With optB88-vdW//rev-vdW-DF2, we obtain for SiOC(CF3)(CHC(CF3)(O)) adsorbed on Cu(111) (remark: the same calculation in rev-vdW-DF2 missed its lab check; some starts fell apart, so it may be short-lived) a formation energy, gas references H2O, CH4, SiH4, HF and H2 of 9.00 eV.

Calculations on an In atom (neighbours O at 2.04, 2.05, 2.07 and 2.08 Å; nearest metal Ga at 3.27 Å; 4.55 Å from the defect) at an O vacancy (charge +1; the missing O was bonded to 1 In, 1 Ga and 2 Zn; nearest metals Ga at 1.7 Å, Zn at 2.1 Å, Zn at 2.2 Å, In at 2.4 Å and Zn at 3.5 Å) in amorphous oxide with a metal composition of In:Ga:Zn = 4:2:3 with r2SCAN meta-GGA (remark: not checked against measurements; a learned potential made the glass; this method's Ga and In couplings were 30 to 70% too small in two measured radicals; the isotropic part lacks core polarization; this form is never the stable one in HSE06) yield an isotropic ¹¹⁵In HFCC of 104 MHz, a smallest-magnitude principal value of the ¹¹⁵In hyperfine tensor of 101 MHz, an intermediate-magnitude principal value of the ¹¹⁵In hyperfine tensor of 102 MHz and a strongest principal hyperfine coupling to the indium-115 nucleus of 110 MHz.